{"formula": "potassium stannate (K₂SnO₃)", "sg": "Pnma, No. 62", "case": "neutral K vacancy (V_K), supercell of 24 atoms", "xc": "DFT-r2SCAN", "net spin magnetisation per cell [μB]": 1, "maximum spin magnetic moment on a single atom [μB]": 0.291}
{"formula": "beta-zirconium nitride iodide", "case": "neutral N vacancy (V_N), supercell of 24 atoms", "xc": "DFT-r2SCAN", "remark": "doubtful", "net spin magnetisation per cell [μB]": 0.123, "maximum spin magnetic moment on a single atom [μB]": 0.014}
{"formula": "InAlAs₂", "sg": "R3m, No. 160", "case": "Sn on the As site (Sn_As) (next to 1 Al and 3 In), 25% Sn-doped", "xc": "DFT-HSE06", "remark": "doubtful", "net spin magnetisation per cell [μB]": 0.000, "maximum spin magnetic moment on a single atom [μB]": 0.000}
{"formula": "Sn₃PtS₇Se", "sg": "R3m, No. 160", "case": "As on the Se site (As_Se), 1 out of 4", "xc": "DFT-PBEsol", "net spin magnetisation per cell [μB]": 0.996, "maximum spin magnetic moment on a single atom [μB]": 0.257}
{"formula": "beta-silicon nitride", "sg": "P6₃/m, No. 176", "case": "Al on the Si site (Al_Si), 1 out of 12", "xc": "PBE+D3", "remark": "doubtful: the moment doesn't fit the electron count, so bands are partly filled on this k-mesh", "net spin magnetisation per cell [μB]": 0.777, "maximum spin magnetic moment on a single atom [μB]": 0.170}
{"formula": "Sc₂InN₃", "sg": "P-3m1, No. 164", "case": "Hg on the In site (Hg_In), in-plane biaxial strain of +3%, (0001) orientation (pseudocubic {111}), 1-in-4 substitution", "xc": "DFT-PBEsol", "remark": "doubtful: the moment doesn't fit the electron count, so bands are partly filled on this k-mesh", "net spin magnetisation per cell [μB]": 0.501, "maximum spin magnetic moment on a single atom [μB]": 0.045}
{"formula": "Al₂CS", "sg": "R3m, No. 160", "case": "As on the C site (As_C), -2% biaxial strain in the (0001) plane (indexed on the ordered cell), 1 in 7", "xc": "DFT-r2SCAN", "remark": "doubtful", "net spin magnetisation per cell [μB]": 0.005, "maximum spin magnetic moment on a single atom [μB]": 0.000}
{"formula": "sodium chromite (NaCrO₂)", "sg": "C2/m, No. 12", "case": "neutral O self-interstitial (Oᵢ), supercell of 32 atoms", "xc": "rSCAN", "net spin magnetisation per cell [μB]": 0.000, "maximum spin magnetic moment on a single atom [μB]": 2.810}
{"formula": "lanthanum yttrium oxide (LaYO₃)", "sg": "P-3m1, No. 164", "case": "N on the O site (N_O) (next to 4 Y), 16.7% N-doped", "xc": "BLYP", "net spin magnetisation per cell [μB]": 1, "maximum spin magnetic moment on a single atom [μB]": 0.468}
{"formula": "Cs2AgAlCl6", "sg": "Fm-3m", "case": "Ge substituting for Al, 1 in 4", "xc": "DFT-r2SCAN", "remark": "doubtful: the moment doesn't fit the electron count, so bands are partly filled on this k-mesh", "net spin magnetisation per cell [μB]": 0.750, "maximum spin magnetic moment on a single atom [μB]": 0.142}
{"formula": "InGaS₂", "sg": "P-6m2, No. 187", "case": "Mg on the In site (Mg_In), 1 out of 8", "xc": "PBE0", "remark": "doubtful", "net spin magnetisation per cell [μB]": 0.500, "maximum spin magnetic moment on a single atom [μB]": 0.106}
{"formula": "GeSi₂N₄", "sg": "Pm, No. 6", "case": "neutral Ge vacancy (V_Ge) (site 2 of 2), supercell of 28 atoms", "xc": "RPBE", "net spin magnetisation per cell [μB]": 4, "maximum spin magnetic moment on a single atom [μB]": 0.999}
{"formula": "trigonal K₃NaSe₂O₈", "case": "vanadium on the Se site, 1 out of 6", "xc": "r²SCAN+D3(BJ)-ATM", "net spin magnetisation per cell [μB]": 1, "maximum spin magnetic moment on a single atom [μB]": 0.389}
{"formula": "MgB₂TiO₆", "sg": "R-3, No. 148", "case": "neutral B vacancy (V_B), supercell of 40 atoms", "xc": "vdW-DF-C09", "net spin magnetisation per cell [μB]": 3, "maximum spin magnetic moment on a single atom [μB]": 0.563}
{"formula": "Ga₅AlAs₆", "sg": "P3m1, No. 156", "case": "neutral Ga vacancy (V_Ga) (site 1 of 5), supercell of 48 atoms", "xc": "DFT-PBEsol", "remark": "doubtful: the moment doesn't fit the electron count, so bands are partly filled on this k-mesh", "net spin magnetisation per cell [μB]": 0.593, "maximum spin magnetic moment on a single atom [μB]": 0.067}
{"formula": "LaBiO₃", "sg": "R3c, No. 161", "case": "Sn on the Bi site (Sn_Bi), 1 out of 6", "xc": "DFT-PBE", "net spin magnetisation per cell [μB]": 1, "maximum spin magnetic moment on a single atom [μB]": 0.315}